Simulation summary

Calculations on the reaction O-H* + SiH3(NSi2H6) → O-SiH2(NSi2H6)* + H2 (first ligand exchange) on hydroxylated α-cristobalite SiO2(101) (single silanols, 4.9 OH/nm²) (cell area 1.63 nm²) with HSE06-D3(BJ)//r²SCAN+rVV10 with a CCSD(T) cluster correction (remark: r2SCAN+rVV10 missed its lab check on barriers) yield an activation barrier (from the adsorbed state) of 1.62 eV, a transition-state energy (relative to the separated reactants) of 0.98 eV and a reverse barrier (from the adsorbed products) of 2.44 eV.